Calculated properties

rVV10 gives SbAt3 (R-3, no. 148) a computed maximum bandgap in the neighbourhood of the Fermi energy of 1.333 eV and a computed HOMO-LUMO energy gap ΔE_HL of 1.333 eV.

MS1 gives FeSN (Pmn2_1, no. 31) an electronic density of states near the Fermi level (within about 0.4 eV) of 0.149 states/eV per atom, a spin polarisation in the vicinity of the Fermi level of -7.72 % and a maximum atom-resolved spin moment of 0.749 μ_B.

PBEsol predicts that Ca4Cu3AgCo2O4S4 (C222, no. 21) has a ρ of 5.033 g/cm^3, a mean nearest-neighbor separation of 2.242 Å, a lattice parameter a of 5.328 Å, a b of 17.87 Å, a c of 5.328 Å and an avg. distance from Cu to its 8 NNs of 2.545 Å.

r²SCAN gives the (110) facet of Ba5AgZn4 (P4/mmm, no. 123) (8.5 Å thin film) a surface energy per unit area of 0.5 J/m^2.

SevenNet-l3i5 (machine-learned potential) predicts that Ge substituting for Nb (12-fold site) in Nb5Te4 (I4/m) (1 in 15) has a substitution energy E_sub of -0.2 eV.

r2SCAN+D3(BJ) gives SrO3 (Aea2, no. 41) a directional harmonic mean hole mass ⟨1/m_h*⟩⁻¹ of 2.068 m_e.

PBEsol predicts that Fe4CoGa (Cm, no. 8) has an electronic density of states near the Fermi level (within about 0.4 eV) of 0.747 states/eV per atom, a spin polarisation in the vicinity of the Fermi level of -20.11 % and a maximum atom-resolved spin moment of 2.385 μ_B.

PET-MAD-S 1.6 (machine-learned potential) predicts that Rb3LuF6 (C2/m, no. 12) (remark: without LO-TO splitting) has a highest-frequency Γ mode without LO–TO splitting of 472 cm^-1.

r2SCAN+rVV10 predicts that Co_Ni in SrNiGe3 (I4mm, no. 107) (1 out of 5) has a substitution energy E_sub of 0.5 eV.

HISS gives Hf3Zr4TiN8 (R-3m) an electronic density of states near the Fermi level (within about 0.4 eV) of 0.274 states/eV per atom.

PBEsol predicts that TaRuCu3Pt (R3m, no. 160) has a cell volume per atom of 13 Å3/atom.

PBEsol gives La_i^0 in La2Pt2Pd4B (I4/mmm, no. 139) (cell size N_atoms = 36) an electronic density of states near the Fermi level (within about 0.4 eV) of 0.382 states/eV per atom.

HSE06 gives the (110) facet of TaPt (Pmma, no. 51) (9.5 Å thin film) (remark: doubtful: it includes the strain energy of another functional's geometry) a surface energy per unit area of 2.6 J/m^2.

HSE06+D3 predicts that a nanosheet of Sb6S3Se2Te4 (Cm, no. 8) (layer count 1) (remark: doubtful) has a valence band maximum below the vacuum level of 5.3 eV.

PET-OMat-S (machine-learned potential) predicts that La8AsP2NS3 (C2/m, no. 12) has a cell volume per atom of 28 Å3/atom.

r²SCAN gives BaOsCoO6 (P312, no. 149) (remark: doubtful) a directional harmonic mean hole mass ⟨1/m_h*⟩⁻¹ of 1.987 m_e.